Simulation summary

With PBEsol on r2SCAN geometries, we obtain for vacancy-mediated migration of hafnium in RuSi (space group Pm-3m, No. 221) (substitutional on the Ru site, paired with V_Ru) (remark: the same calculation in r2SCAN missed its lab check; may not be converged with the cell's size; an upper bound) an extrinsic diffusion activation energy (fixed vacancy concentration) of 3.28 eV.
With r²SCAN, we obtain for vacancy-mediated migration of iron in RhAl (space group Pm-3m, No. 221) (substitutional on the Al site, paired with V_Al) (remark: this method missed its lab check) an extrinsic diffusion activation energy (fixed vacancy concentration) of 2.60 eV.
Calculations on vacancy-mediated migration of rhodium in Ti3SiC2 (space group P63/mmc, No. 194) (substitutional on the Si site, paired with V_Si) with optB86b-vdW on r2SCAN geometries (remark: the same calculation in r2SCAN missed its lab check; a lower path may be missing) yield an extrinsic diffusion activation energy (fixed vacancy concentration) of 0.77 eV.
With r²SCAN, we obtain for vacancy-mediated migration of rhenium in W2C (space group P-31m, No. 162) (substitutional on the W site, paired with V_W) (remark: this method missed its lab check) an extrinsic diffusion activation energy (fixed vacancy concentration) of 2.50 eV.
With RPBE on r2SCAN geometries, we obtain for vacancy-mediated migration of iridium in Ta2C (space group P-3m1, No. 164) (substitutional on the Ta site, paired with V_Ta) (remark: the same calculation in r2SCAN missed its lab check) an extrinsic diffusion activation energy (fixed vacancy concentration) of 2.01 eV.
Calculations on vacancy-mediated migration of cadmium in TiB2 (space group P6/mmm, No. 191) (substitutional on the Ti site, paired with V_Ti) with PBEsol on r2SCAN geometries (remark: the same calculation in r2SCAN missed its lab check; may not be converged with the cell's size) yield an extrinsic diffusion activation energy (fixed vacancy concentration) of 5.46 eV.
Calculations on Ir migration by the vacancy mechanism in MoC (space group P-6m2) (on Mo's site, paired with a vacancy of Mo) with r²SCAN (remark: this method missed its lab check) yield an extrinsic diffusion activation energy (fixed vacancy concentration) of 2.97 eV.
Calculations on vacancy-mediated migration of cadmium in TaN (space group P-6m2, No. 187) (substitutional on the Ta site, paired with V_Ta) with RPBE on r2SCAN geometries (remark: the same calculation in r2SCAN missed its lab check) yield an extrinsic diffusion activation energy (fixed vacancy concentration) of 2.85 eV.
With PBEsol on r2SCAN geometries, we obtain for vacancy-mediated migration of rhenium in MoSi2 (space group I4/mmm, No. 139) (substitutional on the Mo site, paired with V_Mo) (remark: the same calculation in r2SCAN missed its lab check; may not be converged with the cell's size; a structure wasn't relaxed in its final electronic state; an upper bound) an extrinsic diffusion activation energy (fixed vacancy concentration) of 6.26 eV.
With r²SCAN, we obtain for Ta migration by the vacancy mechanism in ScAl (space group Pm-3m) (on Sc's site, paired with a vacancy of Sc) (remark: this method missed its lab check) an extrinsic diffusion activation energy (fixed vacancy concentration) of 1.68 eV.
Calculations on vacancy-mediated migration of zirconium in Nb2N (space group P-31m, No. 162) (substitutional on the Nb site, paired with V_Nb) with r²SCAN (remark: this method missed its lab check) yield an extrinsic diffusion activation energy (fixed vacancy concentration) of 3.10 eV.
Calculations on vacancy-mediated migration of iron in IrO2 (space group P42/mnm, No. 136) (substitutional on the Ir site, paired with V_Ir) with optB86b-vdW on r2SCAN geometries (remark: the same calculation in r2SCAN missed its lab check; a saddle isn't fully relaxed; a lower path may be missing) yield an extrinsic diffusion activation energy (fixed vacancy concentration) of 3.88 eV.
With optB86b-vdW on r2SCAN geometries, we obtain for vacancy-mediated migration of potassium in Ti2CN (space group I41/amd, No. 141) (ordered alloy, substitutional on the Ti site, paired with a Ti vacancy) (remark: the same calculation in r2SCAN missed its lab check) an extrinsic diffusion activation energy (fixed vacancy concentration) of 4.02 eV.
With r²SCAN, we obtain for vacancy-mediated migration of iridium in V2AlC (space group P63/mmc, No. 194) (substitutional on the Al site, paired with V_Al) (remark: this method missed its lab check) an extrinsic diffusion activation energy (fixed vacancy concentration) of 1.17 eV.
Calculations on Hf migration by the vacancy mechanism in CoSi2 (space group Fm-3m) (starting from Hf on Co's site and a vacancy of Co, whose lowest pair has Hf moved to Si's site) with RPBE on r2SCAN geometries (remark: the same calculation in r2SCAN missed its lab check; a structure wasn't relaxed in its final electronic state; an upper bound) yield an extrinsic diffusion activation energy (fixed vacancy concentration) of 1.53 eV.
With r²SCAN, we obtain for vacancy-mediated migration of zinc in Ti2AlN (space group P63/mmc, No. 194) (substitutional on the Al site, paired with V_Al) (remark: this method missed its lab check) an extrinsic diffusion activation energy (fixed vacancy concentration) of 0.77 eV.
With PBEsol on r2SCAN geometries, we obtain for vacancy-mediated migration of palladium in Ni2Al3 (space group P-3m1, No. 164) (substitutional on the Ni site, paired with V_Ni) (remark: the same calculation in r2SCAN missed its lab check; the whole cell distorts, so it may depend on the cell's size) an extrinsic diffusion activation energy (fixed vacancy concentration) of 2.47 eV.
Calculations on vacancy-mediated migration of rhodium in TiN (space group Fm-3m, No. 225) (substitutional on the N site, paired with V_N) with PBEsol on r2SCAN geometries (remark: the same calculation in r2SCAN missed its lab check) yield an extrinsic diffusion activation energy (fixed vacancy concentration) of 3.30 eV.
With r²SCAN, we obtain for vacancy-mediated migration of silicon in V2N (space group P-31m, No. 162) (on the V sublattice, in a pair with one V vacancy) (remark: this method missed its lab check) an extrinsic diffusion activation energy (fixed vacancy concentration) of 2.09 eV.
With optB86b-vdW on r2SCAN geometries, we obtain for vacancy-mediated migration of iridium in Ru2Al3 (space group I4/mmm, No. 139) (substitutional on the Ru site, paired with V_Ru) (remark: the same calculation in r2SCAN missed its lab check) an extrinsic diffusion activation energy (fixed vacancy concentration) of 3.27 eV.
With optB86b-vdW on r2SCAN geometries, we obtain for Sb migration by the vacancy mechanism in NiAl (space group Pm-3m) (starting from Sb on Ni's site and a vacancy of Ni, whose lowest pair has Sb moved to Al's site) (remark: the same calculation in r2SCAN missed its lab check; may not be converged with the cell's size; an upper bound) an extrinsic diffusion activation energy (fixed vacancy concentration) of 1.72 eV.
With RPBE on r2SCAN geometries, we obtain for Fe migration by the vacancy mechanism in Nb4N3 (space group I4/mmm) (on Nb's site, paired with a vacancy of Nb) (remark: the same calculation in r2SCAN missed its lab check) an extrinsic diffusion activation energy (fixed vacancy concentration) of 3.02 eV.
Calculations on vacancy-mediated migration of molybdenum in Ni2Si (space group Pnma, No. 62) (Ni sublattice, paired with V_Ni, lattice parameters b < a < c) with r²SCAN (remark: this method missed its lab check) yield an extrinsic diffusion activation energy (fixed vacancy concentration) of 1.69 eV.
With optB86b-vdW on r2SCAN geometries, we obtain for vacancy-mediated migration of zinc in WC (space group P-6m2, No. 187) (substitutional on the C site, paired with V_C) (remark: the same calculation in r2SCAN missed its lab check) an extrinsic diffusion activation energy (fixed vacancy concentration) of 2.40 eV.